RbAuHfTe<sub>3</sub> (P2<sub>1</sub>/m) by r2SCAN+rVV10 → volume 31.2 Å³ per atom